| Compound | Space group | System | experiment | Functional | Result |
|---|---|---|---|---|---|
| tetragonal BaAl4 | I4/mmm | biaxially strained by +1.5% in the (001) plane | unstrained BaAl4 (BaAl4 type, I4/mmm): a = 4.566 Å | LDA | lattice constant a 4.544 Å; lattice constant c 11.03 Å |
| rhombohedral GaAlP2 | R3m | - | - | PBEsol | energy of formation -0.49 eV/atom |
| SnGeO4 | Cmmm | neutral O vacancy (next to 1 Ge and 2 Sn), 24-atom cell, from the pure elements | - | SevenNet-l3i5 (machine-learned potential) | defect formation energy 3.86 eV |
| zincblende SnC | - | (1 1 0) slab, film thickness: 7.2 Å, termination: H | - | HSE06@PBE | theoretical band gap 2.86 eV |